Calculated properties

Formula, System, Functional, Remark, Static sublimation energy (no vibrations) [kJ/mol], Sublimation enthalpy at 298 K (estimated as the static energy minus 2RT) [kJ/mol], D4 dispersion part of the static sublimation energy [kJ/mol]
solid Ba(C11H14F6NO3)2 (C11H14F6NO3 has SMILES CCOCCOCCN=C(C=C([O-])C(F)(F)F)C(F)(F)F), "crystal of discrete molecules, P21, 4 f.u. per primitive cell", PBE0-D4//rev-vdW-DF2, the same calculation in rev-vdW-DF2 missed its lab check on differences between like compounds, 153.7, 148.8, 161.9